InGa3N3As (Cm); DFT-LDA; volume per atom: 14 Å³ per atom
tetragonal LaHfRh2 (#123); SG4; volume per atom: 19 Å³ per atom